Computed values

At the PET-MAD-S 1.6 (machine-learned potential) level, a neutral missing sulfur atom (V_S) (site 1 of 3) in Cd2Zn2S3Se (space group Pm) (32 atoms per supercell, pure elements as reference) shows a formation energy of 2.42 eV.
According to PET-OMat-S (machine-learned potential), TiSn3S4Te2Se2 (space group Cm) has a formation energy of -0.48 eV/atom.
At the PBEsol level, a (11-20)-oriented surface of Ga2NP (space group P3m1) (d_slab = 3.5 Å) shows a surface energy of 0.38 J/m2.
At the LDA level, a (110)-oriented surface of beta1-NiZn (d_slab = 9.4 Å) (remark: doubtful: it includes the strain energy of another functional's geometry) shows a surface energy of 2.51 J/m2.
At the optB88-vdW level, tantalum substituting for vanadium (Ta_V) in Zr3VC4 (space group Pm-3m) (1 in every 4 substituted) shows a density of states within about 0.4 eV of the Fermi level of 0.367 states/eV per atom.
According to PBEsol, an ultrathin sheet of InGaSe2 has an ionization potential of 5.94 eV.
According to PBEsol, Sc2GaN3 (space group I4/mmm) has a lattice constant a of 3.122 Å, a lattice constant c of 13.13 Å, a density of 5.233 g/cm³, a mean distance to the nearest neighbour of 2.151 Å and a shortest distance between two atoms of 2.145 Å.
At the PBE level, a (111)-oriented surface of Mg3Cd (space group Pm-3m) (d_slab = 12.7 Å) (remark: doubtful: it includes the strain energy of another functional's geometry) shows a surface energy of 0.51 J/m2.